First-principles data

When a (11-20)-oriented hexagonal Sr2CoCuP2 surface (space group P-6m2) (3.9 Å film) is calculated with hybrid DFT (HSE06), the calculated band gap Eg is 1.64 eV.